First-principles data

At the DFT-HSE06 level, the (10-10) Sc3Ir2Co surface in #164 (7.7 Å thick film) (remark: doubtful) shows an E_vac − E_F of 3.25 eV.
At the optB86b-vdW level, the (110) AgCuSn surface in #216 (10.7 Å thick film) shows an E_vac − E_F of 4.63 eV.
According to DFT-HSE06, the (110) Ti5S4 surface in #87 (13.2 Å thick film) has an E_vac − E_F of 3.52 eV.
At the DFT-r2SCAN level, a thin (110)-oriented layer of MgZrZn2 (approx. thickness 12 Å, Hf instead of the outermost Mg) shows an E_vac − E_F of 4.23 eV.
At the DFT-HSE06 level, the (110) Ba4CaAg surface in #123 (5.8 Å thick film) shows an E_vac − E_F of 2.33 eV.
At the HSE12s level, the (11-20) surface of CaAuAs in P-6m2 (10.8 Å film) shows an E_vac − E_F of 3.88 eV.
At the DFT-HSE06 level, a thin (001)-oriented layer of TiPt4 (approximately 14 Å thick, indexed in the unit cell of the ordered structure) shows an E_vac − E_F of 4.69 eV.
According to WC, the (110) surface of Cs2KNiF6 in Fm-3m (12.5 Å film) (remark: doubtful) has an E_vac − E_F of 4.98 eV.
According to PBEsol+SOC, the (100) YTi2Ga2 surface in #139 (4.0 Å thick film) has an E_vac − E_F of 3.79 eV.
At the SCAN+rVV10 level, the (010) Ag5Cu4 surface in #42 (5.9 Å thick film) shows an E_vac − E_F of 4.45 eV.
At the vdW-DF-C09 level, the (110) Zr2AgIn surface in #123 (6.6 Å thick film) shows an E_vac − E_F of 3.63 eV.
According to DFT-HSE06, a (001) film of Rh2B (about 8 Å thick, with Ru for the outermost Rh) has an E_vac − E_F of 5.07 eV.